Computed values

VNO2F6 (space group Cmmm), P = 3 GPa / DSH / calculated direct band gap: 7.907 eV
PbSi2Ge (space group Cm) / PBEsol / formation energy from the elements: 0.3 eV atom⁻¹
BaCu4P2 (space group Cmmm) / LDA / volume: 16 Å^3/atom
CaZn (space group Cmcm) / MACE-MPA-0 (machine-learned potential) / volume: 26 Å^3/atom